DFT results

r2SCAN predicts that ordered Hf1.5Ti2.5Ru [P1] has a volume per atom of 18 Å^3/atom.
r2SCAN gives ordered Al0.25Ga0.75P0.5As0.5 [P-1] a volume per atom of 22 Å^3/atom.
PBEsol predicts that Ca2RuSi2 [C2/m] has a volume per atom of 20 Å^3/atom.
MACE-MPA-0 (machine-learned potential) predicts that Y5ScNi2Zn4 [C2/m] has a volume per atom of 21 Å^3/atom.